r2SCAN gives SmAuPb [No. 186] a ρ of 12.03 g/cm³ and a Fermi-level density of states of 0.13 per eV per atom.
r²SCAN+U predicts that CaFeSi2O6 [C2/c] has a ρ of 3.64 g/cm³ and a decomposition energy ΔEd (compound minus competing phases) of -8 meV per atom. In the lab, it shows a density of 3.55 g/cm³ (hedenbergite (monoclinic pyroxene)).
r²SCAN0 predicts that Sr26PbO27 [No. 225] has a ρ of 5.29 g/cm³ and a decomposition energy ΔEd (compound minus competing phases) of 8 meV per atom.
r²SCAN+rVV10 predicts that epsilon-FeSi [No. 198] has a ρ of 6.39 g/cm³, a decomposition energy ΔEd (compound minus competing phases) of -26 meV per atom, an E_coh of 5.17 eV/atom and a Fermi-level density of states of 0.33 per eV per atom. Experimentally, it has a density of 6.1 g/cm³.
r2SCAN gives GeF2 [No. 19] (nonmagnetic calculation) a ρ of 3.75 g/cm³ and an E_coh of 4.05 eV/atom. In the lab, GeF2 (P212121) shows a cohesive energy of 4.19 eV per atom (heats of formation). In the lab, GeF2 (orthorhombic, P212121) shows a density of 3.64 g/cm³ (298 K).
PBEsol predicts that La4PdCu3 [No. 25] has a ρ of 7.37 g/cm³, a decomposition energy ΔEd (compound minus competing phases) of 17 meV per atom and a Fermi-level density of states of 0.96 per eV per atom.
PBEsol gives CaNiGe2 [No. 63] a ρ of 5.66 g/cm³, a decomposition energy ΔEd (compound minus competing phases) of -8 meV per atom and a Fermi-level density of states of 0.44 per eV per atom.
r²SCAN+rVV10 gives Ba3Hf2O7 [I4/mmm] a ρ of 7.78 g/cm³, a decomposition energy ΔEd (compound minus competing phases) of -1 meV per atom and an E_coh of 6.92 eV/atom.